First-principles data

tetragonal Mg2MnRuN4 (space group I-4m2, tetragonal)
functional: r²SCAN
largest atomic moment: 3.01 μB
magnetisation: 0.14 T
size of the spin polarisation at Fermi level: 85 %
lead of parallel spins over the best other order: -67.5 meV per magnetic atom

zinc-blende AlP (space group F-43m, cubic)
functional: r2SCAN+rVV10
calculated band gap: 1.87 eV
experiment: band gap 2.45 eV (zincblende, 298 K, indirect)

tetragonal Zr3Si (space group P4_2/n, tetragonal)
functional: r²SCAN
density: 6.07 g/cm³
energy above competing phases: 24 meV/atom
states at Fermi level: 1.02 per eV per atom

orthorhombic SrCaZnGeS5 (space group Pca2_1, orthorhombic)
functional: r²SCAN
formation energy: -1.44 eV/atom

KSbTeO6 (space group P312)
functional: r2SCAN+rVV10
bulk modulus: 62 GPa

orthorhombic Sr2Y2CP2 (space group Pnma, orthorhombic)
functional: r²SCAN
formation energy: -0.99 eV/atom

tetragonal La2Ti2O3Te2 (space group I4/mmm, tetragonal)
functional: r2SCAN+U
bulk modulus: 76 GPa

tetragonal SrCo2NbN3 (space group P4/nmm, tetragonal)
functional: r²SCAN
remark: the magnetic order is undecided
largest atomic moment: 2.06 μB
magnetisation: 0.27 T
size of the spin polarisation at Fermi level: 41 %
lead of parallel spins over the best other order: 0.0 meV per magnetic atom